α-aluminium oxide, F dopant on an O site adjacent to interstitial H, charge +1, spin 1/2, about C1 symmetry, nucleus: O with 4 Al at 1.87 to 1.97 Å and 1 H at 2.06 Å, 2.06 Å from the atom with the most spin by HSE06 (remark: this charge is never the stable one) => integrated p spin density inside the atomic PAW sphere 0.039 electrons
OH-terminated m-HfO2(-111) (terminal OH: 2.3 nm⁻², bridging OH: 2.3 nm⁻²), surface Hf atom (bonded to 6 O, and to O of the adsorbate; 2.0 Å below the adsorbate-free surface's top heavy atom) beside intact adsorbed hexafluoroacetylacetone (enol), coverage 0.76 per nm² by HSE06 ΔSCF on r2SCAN+rVV10 geometries (remark: its lab check passed, but had no case like this; at best metastable, as a reacted form is lower; a bond of the surface opens; less sure for a transition metal in a compound) => Hf 4f7/2 CLS relative to the substrate component 0.07 eV
interstitial B at the metastable form of the coincidence interface of Al-terminated θ-CuAl2(001) with Ta-terminated WC-type TaN(0001), one solute atom per 1.08 nm², matched at 3:15 surface cells, rotated by 15°, TaN strained by 0.1% and -3.7% by r2SCAN (remark: not checked against measurements; an idealized interface, with no sites tried inside the TaN; the clean interface may be only metastable; the fracture surfaces are metastable; the host has moments that may be an artifact; the conductor would break within itself first) => E_seg^FS, interstitial solute from bulk CuAl2 to the CuAl2 fracture surface (negative = bound) -0.66 eV
interstitial Mg atom in organosilicate glass (SiCOH) with CH3:Si = 1:1, charge +2, mean over cells by r2SCAN+rVV10 on r2SCAN geometries (remark: not checked against measurements; the glass is a bond-switching model) => migration barrier over 10 Å from the lowest-energy site 2.17 eV
AlF3 adsorbed on Al-terminated Al3Ti(110) by optB88-vdW//rev-vdW-DF2 (remark: the same calculation in rev-vdW-DF2 missed its lab check) => adsorption energy (negative values indicate binding) -2.16 eV, ΔEf (vs. Al(s), HF(g), H2(g)) -6.23 eV
Si-Si bond-breaking attack of OH⁻(aq) on the Si(OH)3-SiH3 cluster model of silicon, 2 further explicit waters, etchant at 1 mol/L, associative path by LC-ωPBE-D3(BJ)/SMD//B3LYP-D4 (remark: this method missed its lab check) => overall free-energy barrier ΔG‡ (25 °C, largest climb from the reactants or any earlier minimum) 48.1 kJ mol⁻¹, log10 of the Eyring rate constant per bond (s⁻¹) at 25 °C and 1 M etchant 4.4
elementary step SiHCl* + * → SiH* + Cl* on tetragonal MoSi2(112) with Si termination by rev-vdW-DF2 (remark: not checked against measurements; the surface itself rearranges) => ΔEr (each adsorbed species calculated separately) -0.33 eV
pristine GaAs(001) c(4×4)β, reaction AsH3(g) → AsH2* + H* (dissociative adsorption) at the two atoms of one dimer (bare As and bare As), the dimer is the middle one of its block, 1.28 nm² cell by transition-state theory on rev-vdW-DF2//r2SCAN+rVV10 (remark: r2SCAN+rVV10 missed its lab check on barriers) => log10 of the rate in s⁻¹ per unoccupied site for gas-phase reactant at 1 Torr crossing the barrier at 400 °C -6.8, log10 of the rate in s⁻¹ per unoccupied site for gas-phase reactant at 1 Torr crossing the barrier at 550 °C -4.9, log10 of the rate in s⁻¹ per unoccupied site for gas-phase reactant at 1 Torr crossing the barrier at 700 °C -3.6, log10(k/s⁻¹) from the adsorbed state at 400 °C 1.2, log10(k/s⁻¹) from the adsorbed state at 550 °C 3.2
the gas-phase dissociative ionization e⁻ + Pt(MeCp)Me → Pt(MeCp)⁺ + CH3 + 2 e⁻ by r2SCAN-D4//ωB97X-D3(BJ) (remark: not checked against measurements; a ground state's spin is unsure) => Eth (thermochemical, 0 K) 9.62 eV
a-In-Ga-O (cation ratio In:Ga = 1:1), In atom (bonded to 5 O; 2.87 Å from the defect) at interstitial H (charge -1; as H on metal; nearest metals Ga at 1.6 Å, Ga at 2.5 Å, Ga at 2.5 Å, In at 2.9 Å and Ga at 3.2 Å) by LAK on r2SCAN geometries (remark: such values missed their lab check, which had only other elements; a learned potential made the glass; usually not the lowest form at this charge) => nuclear quadrupole interaction constant C_Q(¹¹⁵In) -150 MHz
pair of neutral Cr and Hf atoms in vacuum, lowest electronic state found, positive if the Hf end is positive by scalar-relativistic r2SCAN => dipole at 0.3 Å internuclear separation -0.45 D, dipole at 0.35 Å internuclear separation 1.62 D, dipole at 0.4 Å internuclear separation 1.36 D, dipole at 0.45 Å internuclear separation -1.92 D, dipole at 0.5 Å internuclear separation -3.64 D, dipole at 0.6 Å internuclear separation -4.17 D
pair of neutral V and Ru atoms in vacuum, lowest electronic state found, relative to the separate atoms by scalar-relativistic LDA (remark: not checked against measurements) => two-body interaction energy at 0.6 Å separation 944.9 eV, two-body interaction energy at 0.7 Å separation 520.0 eV, two-body interaction energy at 0.8 Å separation 287.2 eV, two-body interaction energy at 0.9 Å separation 162.2 eV, two-body interaction energy at 1 Å separation 92.17 eV, two-body interaction energy at 1.1 Å separation 51.16 eV
nitrogen vacancy near the interface of silicon (001) with Si2N2O, 2.6 Å into the amorphous Si2N2O from interface 2, at a site bonded to 3 Si by HSE06 (remark: one site in one model; one charge is only metastable; the defect moves or rebonds away from this site; a lower state of another sort isn't counted; this method missed its lab check) => Fermi energy relative to the Si VBM at which charge states 0 and -1 are equally stable 1.41 eV, E_CBM(Si) − ε(0/-1) -0.28 eV, ε(0/-1) − E_VBM, a-Si2N2O 3.10 eV, depth of the (0/-1) defect level below the conduction band edge of amorphous Si2N2O 1.91 eV
clean Ta(110) surface, aniline adsorbed, 1.23 nm² cell by r2SCAN+rVV10 => molecular ΔE_ads (negative for binding) -3.91 eV
gas-phase electron-impact dissociative ionization TeS2 + e⁻ → S⁺ + TeS + 2e⁻ by B2GP-PLYP-D3(BJ)//ωB97X-D3(BJ) (remark: not checked against measurements) => Eth (thermochemical, 0 K) 12.81 eV
amorphous AlOF, reaction Al(py)* + pyridine(g) → Al(py)2* (py = pyridine) at a top Al atom (originally bonded to 4 F and 2 O), in a rebuilt form of the surface, 1.39 nm² cell by r2SCAN+rVV10 (remark: not checked against measurements; a state may be metastable; crowded by its periodic images; one site of one small amorphous model) => reaction energy of the ligand uptake step 0.75 eV
amorphous SiO2 film surface with an areal OH density of 4.1/nm², reaction O-H* + GeH4 → O-GeH3* + H2, 1.45 nm² cell by optB88-vdW//r2SCAN+rVV10 (remark: not checked against measurements; one patch of a glass that a learned potential made; the slab has a lower form) => energy of the adsorbed products relative to the separated reactants -0.40 eV, reaction energy between isolated reactants and isolated products -0.32 eV, desorption energy E_des of the gas-phase product 0.08 eV
a-In-Zn-O (cation ratio In:Zn = 1:1), In atom (bonded to 5 O; 2.57 Å from the defect) at an O vacancy holding two H (charge 0; as two H on metals; the missing O was bonded to 4 In; nearest metals In at 2.1 Å, In at 2.1 Å, In at 2.3 Å, In at 2.5 Å and In at 3.5 Å) by r2SCAN (remark: not checked against measurements; a learned potential made the glass; includes a lasting rearrangement of the glass; with the core hole its sign may differ) => In 1s binding energy shift without final-state effects, relative to the In average in the defect-free film -0.10 eV, In 1s binding energy shift without final-state effects, relative to the same atom in the absence of the defect 0.05 eV
CH4* → CH3* + H* on Mo(110) by optB88-vdW//rev-vdW-DF2 (remark: the same calculation in rev-vdW-DF2 missed its lab check) => ETS − EIS, with the adsorbed reactant as initial state 0.80 eV, ETS relative to the gas-phase reactant 0.65 eV
NiCp2 adsorbed on Ni/Si-terminated NiSi(111) precovered with 1.9 (Cp) per nm², 1.54 nm² cell by rev-vdW-DF2 => Bader charge on the adsorbate (net) -1.07 e, ΔWF on adsorption 0.18 eV, highest-frequency harmonic mode of the adsorbate 3156 1/cm
F-43m 3C-SiC with 1.56% Ge occupancy of the C site (7.6×10²⁰ cm⁻³), periodic array of neutral dopants, at the undoped r2SCAN lattice, no spin-orbit coupling by LAK on r2SCAN geometries (remark: not checked against measurements) => energy of the lowest split conduction-band-edge level in the doped crystal relative to the undoped edge -0.131 eV, spectral weight of the lowest level of the split conduction band edge 33 %, dopant-induced shift of the second-lowest CBM sublevel 0.029 eV, fraction of conduction-band-edge spectral weight in the second lowest of the split levels 66 %
SiO2 on the polar faces of 4H-SiC (model 4), added O atom (bonded to 1 H at 0.96 Å and 1 C at 1.40 Å with an angle of 110°; 0.5 Å into the amorphous SiO2 from the interface at the Si face (0001) of 4H-SiC) at a C dangling bond (backed by three C, a C on a Si site of the top layer) with added OH (charge 0; 0.2 Å into the amorphous SiO2 from the interface at the Si face (0001) of 4H-SiC) in a stack by PBEsol ΔSCF on HSE06 geometries (remark: atoms' shifts narrowly missed their lab check; one small model of the interface) => EB − ⟨EB⟩ for O 1s (average taken inside the amorphous SiO2 without the defect) -0.42 eV, ΔE_init(O 1s) relative to the mean binding energy inside defect-free a-SiO2 0.03 eV, final-state shift ΔEFS(O 1s) vs. the mean line inside a-SiO2 without the defect -0.45 eV
zincite (zinc(II) oxide), O self-interstitial, charge 0 by r2SCAN (remark: such values missed their lab check) => initial-state O 1s core-level binding energy shift relative to the pristine crystal for an atom 3.6 Å from the defect center 0.05 eV, initial-state O 1s core-level binding energy shift relative to the pristine crystal for an atom 4.1 Å from the defect center -0.12 eV
the third transition state in the aqueous cleavage of the Si-Si bond of Si(SiH3)2(OH)-SiH3 (a cluster model of silicon) by NH2O⁻, 3 further explicit waters, etchant at 1 mol/L, associative path; at this point: H transfer by ωB97M-V/SMD//B3LYP-D4 => IAO charge on the central Si atom 1.01 e, charge of the departing Si atom in the intrinsic atomic orbital basis -0.04 e
an isolated pair of neutral Ga and Ba atoms, lowest electronic state found, relative to the separate atoms by scalar-relativistic LDA (remark: not checked against measurements) => two-body interaction energy at 2.2 Å separation 1.093 eV, two-body interaction energy at 2.4 Å separation -0.212 eV, two-body interaction energy at 2.6 Å separation -0.925 eV
pristine NiAl (110) facet, Si atom (bonded to F and 3 C) of intact adsorbed SiMe3F, coverage 1.08 per nm² by RPBE ΔSCF on r2SCAN+rVV10 geometries (remark: not checked against measurements; the hole is probably overscreened in this small cell) => core-level Si 2p3/2 binding-energy shift (relative to Si bonded to F and 3 C in gaseous SiMe3F, after adding the adsorbate-free surface's work function) -0.21 eV
diamond cubic elemental silicon, Co at a substitutional site, charge -1, spin 1, about Cs symmetry, nucleus: Si with 1 Co at 2.33 Å and 3 Si at 2.34 to 2.37 Å, 2.33 Å from the atom with the most spin by HSE06 (remark: rough, as it's sensitive to the k-mesh; the isotropic part lacks core polarization) => ²⁹Si isotropic hf coupling (Axx + Ayy + Azz)/3 61.9 MHz, ²⁹Si anisotropic hyperfine parameter b (with A∥ = a + 2b) 10.6 MHz
gas-phase dissociative ionization e⁻ + RhCp(PH3) → Rh(PH3) + Cp⁺ + 2 e⁻ by ωB97M-V//ωB97X-D3(BJ) (remark: not checked against measurements; a ground state's spin is unsure) => Eth (thermochemical, 0 K) 11.10 eV
a-Ga-Zn-O (cation ratio Ga:Zn = 1:1), O atom (bonded to 1 Ga and 2 Zn; 2.82 Å from the defect) at interstitial H (charge -1; as H on metal; nearest metals Zn at 1.6 Å, Ga at 2.6 Å, Zn at 2.6 Å, Zn at 3.0 Å and Ga at 3.1 Å) by r2SCAN (remark: such values missed their lab check; a learned potential made the glass; usually not the lowest form at this charge) => ¹⁷O C_Q 4.27 MHz, ηQ 0.62
cubic Y2O3 (space group Ia-3), N on O's site next to interstitial H, in its lowest form at each charge by r2SCAN (remark: the pair may not be bound; not checked against measurements) => defect relaxation volume in charge state -2 at EF = E_VBM 8.3 Å³, ΔV_rel (q = -2, EF = EC) -0.4 Å³, lowest (most negative or least positive) strain derivative of the formation energy among defect orientations, (001) biaxial tension, charge state -2, Fermi level at the valence band maximum -79 meV/%, upper bound over defect orientations of the formation energy change per unit tensile biaxial strain in the (001) plane, charge -2, Fermi level at VBM -74 meV/%, rate of change of the formation energy with uniaxial-stress tensile strain along [110], q = -2, Fermi energy at the valence band edge, lowest value over orientations -49 meV/%, maximum strain derivative of the defect formation energy over orientations, uniaxial tension along [110], charge state -2, Fermi level at the VBM -11 meV/%
Mo(C6H6)2 adsorption on diamond(100)-(2 × 1) with both dimer atoms each bearing one H, coverage 0.99 per nm², intact by RPBE-D3//r2SCAN+rVV10 (remark: not checked against measurements) => E_ads (negative for stable adsorption) -0.49 eV
one added water molecule (whole or as two hydroxyls) in amorphous In-Ga-Zn oxide (In:Ga:Zn = 1:2:1), at a site beside a void where it rests at charge 0 as two hydroxyls, with O bonded to Ga at 1.92 Å, Ga at 2.03 Å, and O bonded to Ga at 1.92 Å, Ga at 2.03 Å by HSE06 (remark: a learned potential made the glass; not checked against measurements, and a related check on crystals missed; one site in one model; includes a lasting rearrangement of the glass) => relative energy of the two-OH form (intact molecule taken as zero) -0.45 eV